Calculated properties

Within HISS, a Ge dangling bond (backed by two Ge and one Si) with added F near the interface of SiO2 on relaxed Si0.25Ge0.75(001) (0.5 angstroms inside the Si0.25Ge0.75 from interface 2) (remark: one site in one model; the site was built around H, so may be tight; a lower structure may be missing; not checked against measurements) is found to have a detachment energy of fluorine as a free atom, with the charge state staying at 0 of 4.73 eV, a binding energy of F in the p-type limit (EF at the Si0.25Ge0.75 VBM, free-atom reference, positive if bound) of 4.73 eV, a F binding energy Eb (free-atom reference, positive if bound, EF at Si0.25Ge0.75 midgap) of 4.73 eV and an energy released on binding a free F atom with the Fermi level at the bottom of the Si0.25Ge0.75 conduction band of 4.25 eV.

Within r²SCAN, an O vacancy with added F near the interface of SiO2 on the polar faces of 4H-SiC (in a-SiO2 5.0 Å from interface 1, the Si-face 4H-SiC(0001)/a-SiO2 interface) (remark: one site in one model; not checked against measurements) is found to have a detachment energy of fluorine as a free atom, with the charge state staying at +1 of 7.57 eV, a detachment energy of fluorine as a free atom, with the charge state staying at 0 of 4.76 eV, an energy required to remove the bound F as a free atom when the Fermi level lies at the 4H-SiC valence band maximum (VBM) of 6.63 eV, a F binding energy relative to the gas-phase atom (positive when bound, EF midway between the VBM and CBM of 4H-SiC) of 5.33 eV and a F binding energy Eb (free-atom reference, positive if bound, EF at the 4H-SiC CBM) of 4.76 eV.

O vacancy with added F near the amorphous ZrO2/amorphous Al2O3 interface (d_int = 0.6 Å (in a-ZrO2, from interface #1)) was studied in HISS (remark: one site in one model; not checked against measurements), where its detachment energy of fluorine as a free atom, with the charge state staying at +1 equals 6.43 eV and its F binding energy with EF at the conduction band edge of a-ZrO2 (free-atom reference, positive = bound) equals 5.23 eV.

Within HISS, Al on Ga's site with added F near the interface of amorphous SiO2 on amorphous InGaZnO4 (model 2) (2.3 Å into the amorphous InGaZnO4 from interface 1) (remark: one site in one model; the passivant doesn't stay bonded at the defect; its depth differs with its charge; not checked against measurements) is found to have an energy gain on capture of a free F atom (positive if bound), Fermi level at the centre of the a-InGaZnO4 gap of 2.57 eV and a F binding energy with EF at the conduction band edge of a-InGaZnO4 (free-atom reference, positive = bound) of 4.35 eV.

Within HSE, a regular Si-Si bond with added F near the interface of SiO2 on relaxed Si0.5Ge0.5(001) (0.7 Å into the Si0.5Ge0.5 from interface 2) (remark: one site in one model; the passivant doesn't stay bonded at the defect; not checked against measurements) is found to have a F binding energy Eb (free-atom reference, positive if bound, EF at Si0.5Ge0.5 midgap) of 3.64 eV and an energy released on binding a free F atom with the Fermi level at the bottom of the Si0.5Ge0.5 conduction band of 4.10 eV.

Within r²SCAN, a •N≡Ga3 dangling bond with an added F, near the interface of Al2O3 on Al0.25Ga0.75N(0001) (1.2 Å deep in Al0.25Ga0.75N, interface 2, N-face (000-1) Al0.25Ga0.75N/Al2O3) (remark: one site in one model; the site was built around H, so may be tight; a lower structure may be missing; the passivant doesn't stay bonded at the defect; the defect moves or rebonds away from this site; its depth differs with its charge; not checked against measurements) is found to have a detachment energy of fluorine as a free atom, with the charge state staying at -1 of 3.23 eV, a F binding energy Eb (free-atom reference, positive if bound, EF at Al0.25Ga0.75N midgap) of 3.27 eV and an energy released on binding a free F atom with the Fermi level at the bottom of the Al0.25Ga0.75N conduction band of 4.71 eV.

Within r²SCAN, (V_O + F) near the interface of amorphous SiO2 with overlying orthorhombic HfO2(100) (0.3 Å deep in the o-phase HfO2, relative to interface 1) (remark: one site in one model; includes a wider rearrangement of the stack; not checked against measurements) is found to have a detachment energy of fluorine as a free atom, with the charge state staying at +1 of 7.08 eV.

Within HSE, dangling bond on a Ge atom bonded to three Ge, with added F, near the interface of nitrided GeO2 on Ge(001) (0.9 Å deep in Ge, measured from interface 2) (remark: one site in one model; the site was built around H, so may be tight; a lower structure may be missing; the defect moves or rebonds away from this site; not checked against measurements) is found to have a detachment energy of fluorine as a free atom, with the charge state staying at -1 of 1.53 eV.

Within HSE06+D3(BJ), an O vacancy with added F near the interface of amorphous Al2O3 on SnO(001) (2.7 Å into the SnO from interface 1) (remark: one site in one model; its depth differs with its charge; not checked against measurements) is found to have a detachment energy of fluorine as a free atom, with the charge state staying at 0 of 4.61 eV.

Within HSE, a V_O–F complex near the Si(001)/Si4O5N2 interface (d_int = 1.5 Å (in a-Si4O5N2, from interface #1)) (remark: one site in one model; the passivant doesn't stay bonded at the defect; not checked against measurements) is found to have an E_bind (isolated F atom reference, EF = E_CBM(Si), > 0 if bound) of 4.39 eV.

a Ga dangling bond (backed by two As and one O) with added F near the interface of Al2O3 on Ga-terminated GaAs(001) (0.7 Å into the GaAs from interface 1, its upper cation-terminated (001) face against Al2O3) was studied in HSE (remark: one site in one model; the site was built around H, so may be tight; a lower structure may be missing; the passivant also bonds to other atoms; not checked against measurements), where its detachment energy of fluorine as a free atom, with the charge state staying at 0 equals 5.76 eV, its binding energy of F in the p-type limit (EF at the GaAs VBM, free-atom reference, positive if bound) equals 4.61 eV, its F binding energy Eb (free-atom reference, positive if bound, EF at GaAs midgap) equals 5.23 eV and its energy released on binding a free F atom with the Fermi level at the bottom of the GaAs conduction band equals 5.62 eV.

a near-interface V_O–F defect in the Al2O3/GaN(0001) stack (1.1 Å into amorphous Al2O3 from interface 2 (N face, (000-1), of GaN)) was studied in r²SCAN (remark: one site in one model; not checked against measurements), where its detachment energy of fluorine as a free atom, with the charge state staying at +1 equals 7.16 eV.

Within HISS, O vacancy with added F near the amorphous HfO2/amorphous Al2O3 interface (d_int = 0.1 Å (in a-Al2O3, from interface #1)) (remark: one site in one model; the defect moves or rebonds away from this site; a lower structure may be missing; includes a wider rearrangement of the stack; not checked against measurements) is found to have a binding energy with respect to atomic F (positive = exothermic binding) at EF = EV of amorphous HfO2 of 0.84 eV and an energy gain on capture of a free F atom (positive if bound), Fermi level at the centre of the a-HfO2 gap of 4.02 eV.

O vacancy with added F near the amorphous La2O3/amorphous SiO2 interface (d_int = 2.4 Å (in a-La2O3, from interface #1)) was studied in HISS (remark: one site in one model; a lower structure may be missing; not checked against measurements), where its binding energy with respect to atomic F (positive = exothermic binding) at EF = EV of amorphous La2O3 equals 3.39 eV and its energy gain on capture of a free F atom (positive if bound), Fermi level at the centre of the a-La2O3 gap equals 6.07 eV.

Within HSE, a V_As–F complex near the interface of Al2O3 with As-terminated In0.5Ga0.5As(001) (1.1 Å deep in In0.5Ga0.5As, interface 1, top As-terminated In0.5Ga0.5As(001)/Al2O3 interface) (remark: one site in one model; not checked against measurements) is found to have a detachment energy of fluorine as a free atom, with the charge state staying at +2 of 5.95 eV, a detachment energy of fluorine as a free atom, with the charge state staying at +1 of 5.02 eV, a detachment energy of fluorine as a free atom, with the charge state staying at 0 of 5.67 eV, a binding energy of F in the p-type limit (EF at the In0.5Ga0.5As VBM, free-atom reference, positive if bound) of 5.41 eV, a F binding energy Eb (free-atom reference, positive if bound, EF at In0.5Ga0.5As midgap) of 5.49 eV and an energy released on binding a free F atom with the Fermi level at the bottom of the In0.5Ga0.5As conduction band of 5.25 eV.

Within HISS, an interfacial N dangling bond backed by three Ga, with F added, in SiO2 on the polar faces of GaN (1.0 Å deep in GaN, interface 2, N-face (000-1) GaN/SiO2) (remark: one site in one model; the site was built around H, so may be tight; a lower structure may be missing; the passivant doesn't stay bonded at the defect; the defect moves or rebonds away from this site; not checked against measurements) is found to have a detachment energy of fluorine as a free atom, with the charge state staying at -1 of 2.04 eV, a F binding energy Eb (free-atom reference, positive if bound, EF at GaN midgap) of 1.97 eV and an energy released on binding a free F atom with the Fermi level at the bottom of the GaN conduction band of 3.43 eV.